Q: What does r2SCAN+rVV10 give for EtSH adsorbed on bare Si0.5Ge0.5(100), with buckled dimers (p(2×2)) (coverage 0.82 per nm², intact) (remark: one random arrangement of the alloy)?
A: The shortest bond from adsorbate S to surface Si is 2.31 Å and the largest change in S-H bond length on adsorption is 0.029 Å.

Q: What does r2SCAN+rVV10 give for a substrate-free HfO₂ film 4 cation layers thick, cut parallel to the (100) plane of the antipolar Pbca crystal (indexed on a 10.0 × 5.2 × 5.0 Å cell, bare) (remark: the same calculation in HSE06 missed its lab check; it may have no barrier to the lower form; only metastable; the k-mesh can miss a band edge)?
A: The ionisation energy (from the bulk band edge, mean of both faces) is 7.98 eV.

Task: estimate the ωB97M-V//r2SCAN+rVV10 result for NH₃ on β-Si₃N₄(0001) (6.0 Cl/nm², 6.0 NH/nm²) (coverage 0.67 per nm², intact) (remark: not checked against measurements).
Answer: adsorption energy (negative if bound) -0.19 eV

Q: What does LAK on r2SCAN geometries give for a Zn atom (bonded to 4 O; 3.57 Å from the defect) at interstitial H (charge +1; as a hydroxyl; nearest metals Ga at 2.4 Å, Zn at 2.5 Å, In at 2.5 Å, Zn at 2.7 Å and In at 2.7 Å) in amorphous InGaZnO_x (In/Ga/Zn molar ratio 4/2/3) (remark: such values missed their lab check; a learned potential made the glass)?
A: The quadrupole coupling C_Q of ⁶⁷Zn is 32.0 MHz.